Simulation summary

zinc-blende SiGe in F-43m, cubic; GGA-PBEsol; cell volume per atom: 21.5 Å³ per atom
orthorhombic In<sub>3</sub>AsSb<sub>2</sub> in Imm2, orthorhombic; GGA-PBE; cell length a: 4.593 Å; b-axis length: 13.77 Å; lattice constant c: 6.474 Å; theoretical density: 5.379 g/cm³; average nearest-neighbor distance ⟨d<sub>NN</sub>⟩: 2.749 Å; minimum interatomic distance: 2.686 Å
trigonal TaSeS in P3m1, trigonal; DFT-LDA; cell volume per atom: 18.9 Å³ per atom
alpha-KHF2 in I4/mcm, neutral H interstitial, 32-atom cell; GGA-PBEsol (remark: doubtful: the cell's symmetry or starting geometry may have kept it from a lower structure); maximum displacement of a host atom from its unrelaxed position: 0.557 Å
RuRh in R-3m, (11-20) surface, 4.0 Å film; GGA-PBE; work function: 4.14 eV
trigonal yttrium scandium gallium nitride YScGaN<sub>3</sub> in P3m1, trigonal, substitutional cadmium on the gallium site (CdGa), 1-in-4 replacement; DFT-LDA (remark: doubtful); cell spin magnetic moment: 0.327 Bohr magnetons; highest spin magnetic moment among all atomic sites: 0.050 Bohr magnetons
trigonal Si<sub>2</sub>GeSn (11-20) surface in P3m1, trigonal, 6.2 Å film with H-terminated surfaces; rVV10; electron affinity (EA): 3.20 eV
cubic intermetallic Ru<sub>3</sub>Pt (111) surface in Pm-3m, cubic, 6.6 Å thick; GGA-PBE (remark: doubtful: it includes the strain energy of another functional's geometry); surface energy γ: 2.19 J m⁻²
rhombohedral indium aluminum oxide InAl<sub>3</sub>O<sub>6</sub> in R3, rhombohedral; GGA-PBE; heat of formation: -2.60 eV per atom
rhombohedral Sb<sub>2</sub>Se<sub>2</sub>Te in R-3m, rhombohedral, 2D form, 3-layer; PBE0@PBE; calculated band gap E<sub>g</sub>: 1.05 eV
trigonal CaH<sub>2</sub>O<sub>2</sub> in P-3m1, trigonal, 2D form, thickness 1 layer; HSE06@PBE; calculated band gap E<sub>g</sub>: 5.38 eV
orthorhombic intermetallic Nb<sub>2</sub>WMo (010) surface in Cmmm, orthorhombic, 9.1 Å thick; GGA-PBEsol; density of states within about 0.2 eV of the Fermi energy: 0.922 states/eV per atom
TiNb in Cmmm; SevenNet-0 (machine-learned potential); heat of formation: 0.00 eV per atom
Sn2RbAsBr2 in No. 187, Cl(Br), 1 in every 8 substituted; SCAN (remark: doubtful: it includes the strain energy of another functional's geometry); energy of substitution: -0.29 eV
beta-silicon nitride (0001) surface, 4.4 Å thick; PBE+D3; electron affinity (EA): 4.41 eV; vs experimental value: Si3N4 (amorphous): electron affinity 2.1 eV
defect chalcopyrite ZnGa2Te4 in I-4, Cd substituting for Ga (site 1 of 2), 1 in 10; GGA-PBE; cell length a: 6.081 Å; lattice constant c: 12.04 Å; mean distance between the dopant and its 4 nearest neighbours: 2.831 Å; atomic volume change ΔΩ/Ω<sub>0</sub>: 0.618 %